[LAK on r2SCAN geometries] hexagonal wurtzite CdSe (P6₃mc) containing 4.9×10²⁰ Br per cm³ on Se sites, 2.78% of them, neutral dopants in a periodic supercell, lattice constants fixed at the undoped r2SCAN+rVV10 values, without SOC (remark: the same calculation in HSE06 missed its lab check): Fermi level above the valence band edge = 2.451 eV, rise of the absorption edge = 1.125 eV, optical effective mass of the electrons = 0.341 m_e, unscreened plasma energy = 1.41 eV
[r2SCAN meta-GGA] cubic BN (F-43m) with S on 3.12% of the N sites (2.7×10²¹ cm⁻³), periodic array of neutral dopants, at the undoped r2SCAN lattice, no spin-orbit coupling (remark: the same calculation in HSE06 missed its lab check): Fermi level above the valence band edge = 5.436 eV, optical effective mass of the electrons = 0.462 m_e, unscreened plasma energy = 2.82 eV
[r2SCAN meta-GGA] InGaZnO4 (R3m) with Sc on 6.25% of the Zn sites (7.7×10²⁰ cm⁻³), crystal with Ga and Zn in separate layers, periodic array of neutral dopants, at the undoped r2SCAN lattice, no spin-orbit coupling (remark: the same calculation in HSE06 missed its lab check): Fermi level above the valence band edge = 2.805 eV, rise of the absorption edge = 1.064 eV, optical effective mass of the electrons = 0.396 m_e, unscreened plasma energy = 1.63 eV
[HSE06 on r2SCAN geometries] bulk BAs (F-43m) in which C substitutes for 6.25% of the B (N_C = 2.3×10²¹ cm⁻³), without spin-orbit coupling, periodic arrangement of neutral dopant atoms, undoped bulk r2SCAN cell dimensions (remark: this method missed its lab check; the band is ill-defined at some k-points; the Fermi level is uncertain): Fermi level above the valence band edge = 2.118 eV
[TASK on r2SCAN geometries] V-doped ZnO (P63mc, 2.78% of Zn sites substituted, 1.2×10²¹ cm⁻³), without spin-orbit coupling, periodic arrangement of neutral dopant atoms, undoped bulk r2SCAN cell dimensions (remark: the same calculation in HSE06 missed its lab check): Fermi level above the valence band edge = 3.160 eV, rise of the absorption edge = 1.226 eV, optical effective mass of the electrons = 0.495 m_e, unscreened plasma energy = 1.81 eV
[TASK on r2SCAN geometries] MgZnO₂ (Pmc2₁) with 12.5% Al substitution for Zn (2.6×10²¹ cm⁻³), ordered-alloy model without spin-orbit coupling, periodic arrangement of neutral dopant atoms, undoped bulk r2SCAN cell dimensions (remark: the same calculation in HSE06 missed its lab check): Fermi level above the valence band edge = 5.149 eV, rise of the absorption edge = 1.397 eV, optical effective mass of the electrons = 0.603 m_e, unscreened plasma energy = 2.46 eV
[HSE06 on r2SCAN geometries] AlP (F-43m) with Te on 6.25% of the P sites (1.5×10²¹ cm⁻³), periodic array of neutral dopants, at the undoped r2SCAN lattice, no spin-orbit coupling (remark: this method missed its lab check): Fermi level above the valence band edge = 2.692 eV, optical effective mass of the electrons = 0.417 m_e, unscreened plasma energy = 2.24 eV